Formula  Case  Functional  Remark  Vertical EA [eV]
gaseous Ni(OH)(iPr-amd)  name: (N,N'-diisopropylacetamidinato)(hydroxo)nickel  r2SCAN-D4//ωB97X-D3(BJ)  not checked against measurements; the double hybrid and the other functionals disagree  0.59